DFT results

r2SCAN predicts that Ti5VSn2O2 (Amm2) (at 6 GPa) has a density of electronic states g(E) within roughly 0.2 eV on either side of the Fermi level of 0.630 states/eV per atom. rev-vdW-DF2 predicts that TaTi3Al8 (Cm) (remark: doubtful: it includes the strain energy of another functional's geometry) has a ΔH_f of -0.4 eV atom⁻¹. HSE06 gives Sr4Li3AgTe4F4 (I-42m) (-2% uniaxial strain along [110]) a computed energy band gap of 3.2 eV. PBEsol predicts that Cd3Be2S5 (Imm2) (on the lattice of Cd3Be2Se5) has a B_0 of 36 GPa. r2SCAN gives B6As5Sb (Cm) (+2% isotropic strain within the (001) plane) a volume of 15 Å³ per atom. MACE-MPA-0 (machine-learned potential) gives CaSc2Pt3 (P4/mmm) (+3% uniaxial strain along [001], other dimensions held) a ΔE vs. the undeformed cell of 7.878 meV/atom and a uniaxial normal stress (compression negative) of 4.272 GPa. HSE06 predicts that K2ScInO4 (P-6m2) has a computed energy band gap of 4.0 eV. r2SCAN gives Ag2CO3 (P21/m) (+1.5% uniaxial strain along [100], other dimensions held) a ⟨d_NN⟩ of 1.601 Å, a d_min(C–first shell) of 1.289 Å and a longest C–X distance (X = first-shell neighbor) of 1.303 Å. PBEsol+SOC gives Mn2FeIr2CoGa2 (P-4m2) a net magnetization of 0.9 Bohr magnetons per atom. MACE-MPA-0 (machine-learned potential) predicts that CNAS (Ca3Al3Si2NbO14) (remark: without LO-TO splitting) has a highest optical phonon frequency at Γ of 946 cm-1. HSE06 gives Li2TlAsS4 (I-42m) (+0.5% isotropic strain within the (100) plane) a unit cell dimension c of 8.381 Å, a calculated density of 3.816 g cm⁻³, a ⟨d_NN⟩ of 2.386 Å, a d_min(Tl–first shell) of 3.163 Å, a longest Tl–X distance (X = first-shell neighbor) of 3.435 Å and a (100) out-of-plane strain of -0.411 %. PBEsol predicts that TaNb3B4 (Pm-3m) (uniaxial strain ε = +1.6% along [110]) has a computed energy band gap of 0.0 eV.